First-principles data

diffusion of nitrogen along the Σ3 (111)[1-10] symmetrical tilt grain boundary in body-centered cubic tungsten was studied in RPBE (remark: the same calculation in r2SCAN missed its lab check), where its segregation energy, E_seg, with respect to the most stable bulk site in W (negative for attraction) equals -2.96 eV.